Compound; Symmetry; Case; Method; Remark; Theoretical energy band gap [eV]
ordered Cs0.5K1.5Se3; Cm, No. 8; on the lattice of CsRb3Se6; HSE06@PBE; doubtful: the step to a band edge, which was taken from another method's bands, may not hold here; 1.4